{"formula": "tetragonal AgCd₂AlTe₄", "sg": "I-4", "case": "(105)-oriented surface", "xc": "r2SCAN+rVV10", "remark": "perhaps lowered by a distortion", "surface energy [J/m²]": 0.48}
{"formula": "PbZr15O32", "sg": "P1", "case": "(-311) surface", "xc": "r²SCAN", "surface energy [J/m²]": 1.34}
{"formula": "LiCuIn2Se4", "sg": "I-4", "case": "(110) surface", "xc": "r²SCAN", "surface energy [J/m²]": 0.79}
{"formula": "monoclinic Pd₅Si₂", "sg": "C2/c", "case": "(20-1)-oriented surface", "xc": "r²SCAN", "surface energy [J/m²]": 1.50}
{"formula": "tetragonal Ba₃Nb₂O₇", "sg": "I4/mmm", "case": "(001)-oriented surface", "xc": "r²SCAN", "surface energy [J/m²]": 0.51}
{"formula": "monoclinic VTe₂I₂", "sg": "C2/m", "case": "(021)-oriented surface", "xc": "r2SCAN+D4", "surface energy [J/m²]": 0.14}
{"formula": "tetragonal Sc₄NiIr₃", "sg": "I4/mmm", "case": "(116)-oriented surface", "xc": "r²SCAN", "surface energy [J/m²]": 1.97}
{"formula": "cubic Mg₃HgTe₄", "sg": "P-43m", "case": "(100)-oriented surface", "xc": "r²SCAN", "surface energy [J/m²]": 0.35}
{"formula": "orthorhombic Th₂Al₃Si", "sg": "Pmm2", "case": "(110)-oriented surface", "xc": "r²SCAN", "surface energy [J/m²]": 1.21}
{"formula": "Hf2AgN", "sg": "P63/mmc", "case": "(0001) surface", "xc": "r²SCAN", "surface energy [J/m²]": 1.55}
{"formula": "rhombohedral Mg₃TeO₆", "sg": "R-3", "case": "(01-12)-oriented surface", "xc": "r²SCAN", "surface energy [J/m²]": 1.35}
{"formula": "tetragonal Sc₂CdGe₂", "sg": "P4/mbm", "case": "(210)-oriented surface", "xc": "r²SCAN", "surface energy [J/m²]": 1.19}